Calculated properties

With GGA-PBEsol, we obtain for tetragonal ZrSc2Zn2 (I4/mmm) (remark: without LO-TO splitting) a highest Γ-point phonon frequency of 197 1/cm.
Calculations on SrMg2H6 (P4/mmm) with DD-r2SCANH yield a calculated E_gap of 5.02 eV.
Calculations on monoclinic TiGeN2O (Cc) with AM05 (remark: doubtful: it includes the strain energy of another functional's geometry) yield an excess enthalpy over a mechanical mixture of Cmc21 Ge2N2O and Cmc21 Ti2N2O of 30.15 meV per atom.
Calculations on famatinite Cu3SbS4 (+1.6% biaxial strain in the (100) plane) with WC yield a mean density of states in a window of roughly ±0.2 eV centred on E_F of 0.216 states/eV per atom.
Calculations on tetragonal ZnBeLi2Sb2 (P-4m2) with GGA-PBEsol (remark: doubtful) yield an ε(0) of 16.8.
With MGGAC, we obtain for SrPbZnO2ICl (Cm) a hole effective mass m_h* harmonically averaged over directions of 0.969 m_e.
With r2SCAN+SOC, we obtain for cubic BaNaAs (F-43m) a volume of 35.0 Å³ per atom.
With DFT-LDA, we obtain for Ti2PdSi2 (Immm) a mean density of states in a window of roughly ±0.2 eV centred on E_F of 0.730 states/eV per atom.